Simulation summary

Mo_{Ga} in zinc-blende GaAs (space group F4̄3m) (1 in 16) was studied in HSE06 (remark: doubtful: it includes the strain energy of another functional's geometry), where its substitutional energy equals 3.09 eV.
Within PET-OMat-S (machine-learned potential), Au_{B} in c-BAs (1 in 27) is found to have a substitutional energy of 2.93 eV.
Se_{As} (site 6 of 6) in ordered GaP₀.₁₂₅As₀.₇₅Sb₀.₁₂₅ (space group Pm) (1 in 12) was studied in PBEsol (remark: doubtful), where its substitutional energy equals 0.13 eV.
Within LDA, Ta_{Cd} in cadmium arsenide CdAs₂ (space group I4₁22) (1 in 8) (remark: doubtful: it includes the strain energy of another functional's geometry) is found to have a substitutional energy of 2.35 eV.
S_{O} (2-fold site) in iridium copper oxide IrCu₂O₅ (space group C2/c) (1 in 30) was studied in PBEsol, where its substitutional energy equals 2.05 eV.
Ga substituting for Cd (site 1 of 4) in Mg3Cd4S6Se (space group Cm) (1 in 8) was studied in SevenNet-0 (machine-learned potential), where its substitutional energy equals -0.17 eV.
W_{Mo} (11-fold site) in Mo₃Al₈ intermetallic (space group C2/m) (1 in 9) was studied in r2SCAN+SOC, where its substitutional energy equals 0.68 eV.
Y_{Pd} (site 1 of 3) in palladium selenide PdSe (space group P4₂/m) (1 in 16) was studied in GAM, where its substitutional energy equals -2.46 eV.